Calculated properties

Task: estimate the r2SCAN+D3(BJ)-ATM result for CrB-type ScSi (space group Cmcm).
Answer: DOS within ~0.2 eV of E_F 0.478 states/eV per atom and mean carrier speed at the Fermi energy 4.654 10⁵ m/s

Q: What does r2SCAN give for Mn2Fe(001) (space group #15) (film thickness 9.8 Å)?
A: The DOS within ~0.2 eV of E_F is 1.244 states/eV per atom.

Task: estimate the WC result for ZrTiNbN3(110) (space group #107) (film thickness 4.4 Å).
Answer: DOS within ~0.2 eV of E_F 0.568 states/eV per atom

Q: What does HSE06 give for the (10-10) surface of MgY4Zn2Al (space group R-3m) (4.4 Å film)?
A: The DOS within ~0.2 eV of E_F is 0.870 states/eV per atom.

Task: estimate the PBEsol result for Y3InS(100) (space group #63) (film thickness 7.8 Å).
Answer: DOS within ~0.2 eV of E_F 0.844 states/eV per atom

Q: What does r2SCAN give for SmRu2Si2 (space group #139)?
A: The DOS within ~0.2 eV of E_F is 0.993 states/eV per atom, the spin polarization ratio near the Fermi energy is 51.31 % and the largest atomic spin magnetic moment is 5.500 Bohr magnetons.

Task: estimate the PBEsol result for MgPd2(100) (space group #62) (film thickness 10.9 Å).
Answer: DOS within ~0.2 eV of E_F 0.479 states/eV per atom

Q: What does LDA give for Nb8Rh(110) (space group #139) (film thickness 13.7 Å)?
A: The DOS within ~0.2 eV of E_F is 0.943 states/eV per atom.

Q: What does LDA give for CrMoCN (space group #164)?
A: The DOS within ~0.2 eV of E_F is 0.400 states/eV per atom.

Task: estimate the r2SCAN result for MnCuGa(11-20) (space group #187) (film thickness 4.1 Å).
Answer: DOS within ~0.2 eV of E_F 0.605 states/eV per atom, spin polarization ratio near the Fermi energy -54.63 % and largest atomic spin magnetic moment 3.852 Bohr magnetons

Task: estimate the vdW-DF-cx result for the (100) surface of LaIrRhAs2 (space group P4/nmm) (8.6 Å film).
Answer: DOS within ~0.2 eV of E_F 0.543 states/eV per atom

Task: estimate the LDA result for Ni2Zn2Ge (space group #164).
Answer: DOS within ~0.2 eV of E_F 0.436 states/eV per atom